Calculated properties

a-InGaZnO4 model prepared by cooling at 270 K/ps, O atom (bonded to 2 In and 1 Ga; 2.98 Å from the defect) at interstitial H (charge -1; as H on metal; nearest metals Zn at 1.6 Å, In at 1.8 Å, Zn at 3.0 Å, Ga at 3.2 Å and In at 3.3 Å) / HSE06 on r2SCAN geometries (remark: such values missed their lab check; a learned potential made the glass; usually not the lowest form at this charge; includes a lasting rearrangement of the glass) / quadrupole coupling C_Q of ¹⁷O 5.00 MHz